When Ta2NiGe [P2_1/m] is calculated with r2SCAN meta-GGA, the volume-normalized absorption cross section of a small nanosphere in water (400–700 nm) is 13 μm²/μm³ and the volume-normalized absorption cross section of a small nanosphere in water (700–1350 nm) is 5.5 μm²/μm³.
We ran r2SCAN meta-GGA on Ba2Rh3Ir2B4 [Fmmm] and found that its ρλ product along the least favorable axis is 24.0 ×10⁻¹⁶ Ω m².
We ran r2SCAN meta-GGA on KLuMo2O8 [P-3m1] and found that its electron effective mass is 1.90 mₑ.
When HfNiRhZn [I-4m2] is calculated with r2SCAN meta-GGA, the mean Hf Bader volume is 12.5 Å³, the mean Ni Bader volume is 14.0 Å³, the mean Rh Bader volume is 18.6 Å³ and the mean Zn Bader volume is 12.5 Å³.